rev-vdW-DF2 gives the CHCO/Ru(10-11) adsorption system a d_min(C–Ru), adsorbate C to surface Ru of 2.04 angstrom, a d_min(O–Ru), adsorbate O to surface Ru of 2.17 angstrom, a C–H bond length in the adsorbate of 1.10 angstrom, a r(C–C) within the adsorbate of 1.40 angstrom and a C–O bond length in the adsorbate of 1.34 angstrom. vdW-DF2 gives CO2 adsorbed on a bare RuAl(110) slab (adsorbed without dissociation, 1.00/nm²) a d_min(C_ads-Ru_surf) of 2.10 angstrom. rev-vdW-DF2 predicts that cyclo[C(CCH2)CCHCHCH]/CsCl-type RuSi(110) (Ru/Si termination) has a d_min(C–Ru), adsorbate C to surface Ru of 2.21 angstrom, a d_min(C–Si), adsorbate C to surface Si of 1.85 angstrom and a longest C–C bond in the adsorbed species of 1.47 angstrom.